[DFT-r2SCAN] amorphous In-Zn oxide (In:Zn = 1:5), O atom (bonded to 4 Zn; 2.96 Å from the defect) at an O vacancy holding one H (charge +1; as H on metal; the missing O was bonded to 2 In and 1 Zn; nearest metals Zn at 2.0 Å, In at 2.1 Å, In at 2.5 Å, Zn at 2.8 Å and Zn at 3.2 Å) (remark: such values missed their lab check; a learned potential made the glass): NQCC C_Q for ¹⁷O = -2.45 MHz, η_Q = 0.79